Simulation summary

Crystal  Space group  System  Theory  Remark  Result
hexagonal Os  P6_3/mmc, #194  Mn_Os at the (0001) I2 stacking fault  r2SCAN meta-GGA  -  net atomic charge of Mn from Bader analysis, site nearest the fault plane 0.82 e; nearest-neighbour distance of Mn at the site closest to the fault plane 2.694 angstrom; Bader charge on Mn in the bulk-like region far from the fault 0.78 e; Mn nearest-neighbour distance far from the fault plane 2.668 angstrom; relaxation volume far from the fault -1.2 Å³
Ni3Si  Pm-3m  added Mn atom, having taken the site of one Ni, which it pushed off  r2SCAN meta-GGA  -  partial charge on manganese from Bader analysis 0.76 e; magnetic moment on the Mn atom 3.40 μB; defect relaxation volume 22.3 Å³; nearest Mn–Ni separation 2.49 angstrom; nearest Mn–Si separation 2.60 angstrom
W  Pm-3n  Mn migration by the vacancy mechanism, on W's site, paired with a vacancy of W  r2SCAN meta-GGA  -  Bader charge on Mn at the saddle point 0.24 e; Mn magnetic moment at the saddle point 2.68 μB; defect relaxation volume in the saddle-point configuration -9.3 Å³; d_min(Mn-W) at the TS 2.47 angstrom
cubic CoSi2  Fm-3m, #225  (111) cleavage through a layer of substitutional Mn on Co sites, fluorite-type structure, 2.05 Mn per nm² or 1 per 4 primitive cells of the plane, neutral cell, cut between atomic planes 1.53 Å apart, with Si outermost on both sides, with Mn on the relaxed surface after cleaving  r2SCAN meta-GGA  -  partial charge on manganese from Bader analysis 0.14 e; nearest Mn–Si separation 2.373 angstrom; signed perpendicular distance Δz of Mn above the outermost atom of the host -0.34 angstrom; magnetic moment on the Mn atom 2.79 μB
(2×1)-reconstructed Si(100) surface with each dimer atom capped by one H  -  Mn atom (in C5H5Mn; bonded to 5 C, and to Si of the surface) of the adsorbed product of the step Si-H* + MnCp2 → Si-Mn(C5H5)* + CpH, coverage 0.85 per nm²  r2SCAN on r2SCAN+rVV10 geometries  the product may have lower forms; less sure, as electrons probably drifted into a level that the hole pulls down  Bader charge on Mn in the core-hole state, including the charge of the hole 0.90 e; m_spin at the Mn site (core hole present) 3.40 μB; extra electrons in the adsorbate's Bader volumes with the core hole relative to the ground state (overestimate of charge transfer) 0.68
one Mn atom on free-standing pristine monolayer h-BN, at 2% biaxial tension  -  where it lands  r2SCAN+rVV10  -  Bader partial charge of manganese 0.05 e; Hirshfeld magnetic moment of Mn 5.01 μB; total spin moment of the cell 5 μB; minimum Mn–N separation 3.49 angstrom; minimum Mn–B separation 3.57 angstrom